{"compound": "C49 ZrSi2(001) deposited on cubic Y2O3(110)", "method": "r²SCAN+rVV10 with HSE06 band edges", "remark": "this method failed a lab check: a barrier's change between two metals on one substrate", "Schottky barrier to the conduction band [eV]": 1.60, "Schottky barrier to the valence band [eV]": 4.08}
{"compound": "cubic TbHg(100) deposited on tetragonal InGaAs2(001) [zincblende (100)]", "method": "r²SCAN+rVV10 with HSE06 band edges", "remark": "this method failed a lab check: a barrier's change between two metals on one substrate; 4f levels left out", "Schottky barrier to the conduction band [eV]": -0.0236, "Schottky barrier to the valence band [eV]": 0.583}
{"compound": "face-centered cubic Pt(100) deposited on half-Heusler DyNiSb(100)", "method": "r²SCAN+rVV10 with HSE06 band edges", "remark": "this method failed a lab check: a barrier's change between two metals on one substrate; 4f levels left out", "Schottky barrier to the conduction band [eV]": 0.244, "Schottky barrier to the valence band [eV]": 0.188}
{"compound": "Pm-3n Nb3Sn(100) on Pm-3m CsPbF3(100)", "method": "r²SCAN+rVV10 with HSE06 band edges", "remark": "this method failed a lab check: a barrier's change between two metals on one substrate", "Schottky barrier to the conduction band [eV]": 1.63, "Schottky barrier to the valence band [eV]": 1.13}